compound	theory	remark	result
cubic Pd (100) on top of TaN (10-11) [P-6m2], fit 3	r2SCAN+rVV10	-	ideal work of separation (W_sep) 5.25 J/m2; minimum interfacial distance 2.50 Å; contact potential 0.899 eV
cubic Au (100) on top of InSe (0001) [P-6m2]	r2SCAN+rVV10	this method failed a lab check: work of separation	ideal work of separation (W_sep) 0.586 J/m2
hexagonal BN (0001) on top of rhombohedral Y6WO12 (10-11)	r2SCAN+rVV10	-	ideal work of separation (W_sep) 0.761 J/m2; minimum interfacial distance 1.52 Å; interfacial dipole energy 0.849 eV
hexagonal GaN (10-10) on top of rhombohedral NaNO3 (10-14), fit 2	r2SCAN+rVV10	-	ideal work of separation (W_sep) 0.868 J/m2; minimum interfacial distance 2.07 Å; interfacial dipole energy 0.927 eV